Calculated properties

Calculations on Tl2TeCl6 (R-3) with G0W0@r²SCAN, before the exciton yield a calculated band gap by G0W0, before the exciton of 4.07 eV.
Calculations on orthorhombic KB₅C (Pnma) with G0W0@r²SCAN, before the exciton yield a calculated band gap by G0W0, before the exciton of 2.32 eV.
With G0W0@r²SCAN, before the exciton, we obtain for orthorhombic Cs₂Se₃ (cesium selenide) (Cmc2₁) a calculated band gap by G0W0, before the exciton of 2.28 eV.
With G0W0@r²SCAN, before the exciton, we obtain for Sc2MoO6 (P-31m) a calculated band gap by G0W0, before the exciton of 3.01 eV.
Calculations on Sr(SCN)2 (C2/m) with G0W0@r²SCAN, before the exciton yield a calculated band gap by G0W0, before the exciton of 5.97 eV.
With G0W0@r²SCAN, before the exciton, we obtain for corundum-type Mg₄Ta₂O₉ a calculated band gap by G0W0, before the exciton of 6.95 eV.
Calculations on monoclinic LiPb₂Br₅ (lithium lead bromide) (C2/c) with G0W0@r²SCAN, before the exciton yield a calculated band gap by G0W0, before the exciton of 4.53 eV.
With G0W0@r²SCAN, before the exciton, we obtain for double perovskite Sr₂AlSbO₆ a calculated band gap by G0W0, before the exciton of 5.07 eV.
Calculations on alpha-NaOH with G0W0@r²SCAN, before the exciton yield a calculated band gap by G0W0, before the exciton of 6.88 eV.
With G0W0@r²SCAN, before the exciton, we obtain for tetragonal LiBa₂AgO₄ (lithium barium silver oxide) (I4/mmm) a calculated band gap by G0W0, before the exciton of 2.72 eV.
Calculations on baddeleyite-type NbON (P21/c) with G0W0@r²SCAN, before the exciton yield a calculated band gap by G0W0, before the exciton of 2.48 eV.
With G0W0@r²SCAN, before the exciton, we obtain for α-TeO2 (P41212) a calculated band gap by G0W0, before the exciton of 4.59 eV.